First-principles data

ScCuSrTe2S [Cmcm, No. 63] by HSE06 + SOC => undoped carriers of each sign (600 K) 4.2e+15 per cm³, undoped carriers of each sign (900 K) 1.6e+17 per cm³
MgAgAs-type SnAuEr by HSE06 => undoped carriers of each sign (300 K) 7.1e+17 per cm³, undoped carriers of each sign (600 K) 1.2e+19 per cm³, undoped carriers of each sign (900 K) 3.9e+19 per cm³
gamma-erbium trihydride by r²SCAN + SOC (remark: The undoped crystal's own electrons and holes change the coefficient by 10 μV/K or more up to 10¹⁹ per cm³ at 300 K, up to 10²⁰ at 600 K and up to 10²⁰ at 900 K, and the second set's often at heavier doping and lower temperature too. Those values hang on the gap, and on giving electrons and holes the same relaxation time. r2SCAN can close a real gap. In the DFT code and without spin-orbit coupling, HSE06 gives these bands a gap of 0.15 eV) => undoped carriers of each sign (300 K) 1.3e+19 per cm³, undoped carriers of each sign (600 K) 2.7e+19 per cm³, undoped carriers of each sign (900 K) 4.2e+19 per cm³
ZnSnP2 [P-4m2] by HSE06 + SOC => undoped carriers of each sign (600 K) 1.3e+14 per cm³, undoped carriers of each sign (900 K) 1.7e+16 per cm³
As4Se3 [R-3m] by HSE06 + SOC => undoped carriers of each sign (300 K) 7.9e+17 per cm³, undoped carriers of each sign (600 K) 1e+19 per cm³, undoped carriers of each sign (900 K) 3.3e+19 per cm³
CuYBaTe2S [Cmcm, No. 63] by r²SCAN + SOC (remark: The undoped crystal's own electrons and holes change the coefficient by 10 μV/K or more up to 10¹⁹ per cm³ at 900 K, and the second set's often at heavier doping and lower temperature too. Those values hang on the gap, and on giving electrons and holes the same relaxation time. r2SCAN usually makes a gap too narrow. HSE06 gives these bands a gap of 1.06 eV) => undoped carriers of each sign (600 K) 4.2e+16 per cm³, undoped carriers of each sign (900 K) 8.1e+17 per cm³
copper aluminum tin sulfide CuAlSnS4 [Imma, No. 74] by r²SCAN + SOC (remark: The undoped crystal's own electrons and holes change the coefficient by 10 μV/K or more up to 10¹⁸ per cm³ at 600 K and up to 10¹⁹ at 900 K, and the second set's often at heavier doping and lower temperature too. Those values, of which some even have their sign reversed, hang on the gap, and on giving electrons and holes the same relaxation time. r2SCAN usually makes a gap too narrow. HSE06 gives these bands a gap of 1.46 eV) => undoped carriers of each sign (600 K) 7.6e+16 per cm³, undoped carriers of each sign (900 K) 2.2e+18 per cm³
strontium tin selenide SrSnSe2 [Cm, No. 8] by r²SCAN + SOC (remark: The undoped crystal's own electrons and holes change the coefficient by 10 μV/K or more up to 10¹⁸ per cm³ at 600 K and up to 10¹⁹ at 900 K, and the second set's often at heavier doping and lower temperature too. Those values hang on the gap, and on giving electrons and holes the same relaxation time. r2SCAN usually makes a gap too narrow. HSE06 gives these bands a gap of 0.62 eV) => undoped carriers of each sign (300 K) 2.8e+14 per cm³, undoped carriers of each sign (600 K) 1.1e+17 per cm³, undoped carriers of each sign (900 K) 1.1e+18 per cm³